With PBEsol, we obtain for a (10-10) slab of SnPb₂SeTe₂ [P-3m1] (d_slab = 3.8 Å) a work function of 4.06 eV. Calculations on a (010) slab of LiBeBO₃ [P-1] (d_slab = 4.0 Å) with HSE06@PBE yield an ionization energy of 7.26 eV. With r2SCAN, we obtain for a (11-20) slab of ordered CdS₀.₅Se₀.₅ [P3m1] (d_slab = 8.4 Å) a mean distance to the nearest neighbour of 2.527 Å, a distance between the film's outermost nuclei of 6.990 Å and a shortest distance between two atoms of 2.465 Å. With MACE-MPA-0 (machine-learned potential), we obtain for ordered Sc₀.₆In₀.₄N [Immm] a shear modulus (Hill average) of 119.0 GPa, a Young's modulus (Hill average) of 292.1 GPa, a Poisson's ratio (Hill average) of 0.227, a longitudinal speed of sound in a polycrystal of 7.501 km/s, a transverse speed of sound in a polycrystal of 4.456 km/s and an elastic Debye temperature of 641.0 K. Calculations on Fe substituting for Ga (next to 1 As and 3 Sb) in InGa2SbAs2 [P3m1] (1 in 8) with PET-OMat-S (machine-learned potential) yield a substitution energy of 1.71 eV. Calculations on Cu replacing Zn (Cu_Zn) in ZnSiN₂ [R3m] (substituted fraction x = 1/7) with PBE+D3(BJ) (remark: doubtful) yield a net spin moment of the cell of 0.999 μB and a largest spin moment on one atom of 0.320 μB. Calculations on CdI2-type MgI2 [P-3m1] with GLLB-SC yield a mean electron mass of 0.49 m_e. Calculations on a thin (100)-oriented layer of Co₄Pd₃ (film thickness ~10 Å, {211}-oriented with respect to the parent cubic axes, Pt in place of the outermost Pd) with LDA yield a work function of 5.26 eV. Calculations on rock-salt HfN [Fm-3m] with PBE yield a density of states within about 0.4 eV of the Fermi level of 0.300 states/eV per atom. Calculations on Ga replacing Al (Ga_Al) in MoSi2-type FeAl₂ (substituted fraction x = 1/18) with PBEsol yield a substitution energy of 0.36 eV. Calculations on a thin (10-10)-oriented layer of PtCrSb₂ (roughly 7 Å in thickness, outermost Sb sites occupied by Bi) with AM05 yield a net moment of 0.81 μB/atom. Calculations on a sheet of InTaS2Se2 [Pm] (3 layers) with r2SCAN (remark: doubtful: the gap is so narrow that the bands may be crossed or inverted) yield a theoretical band gap of 0.12 eV.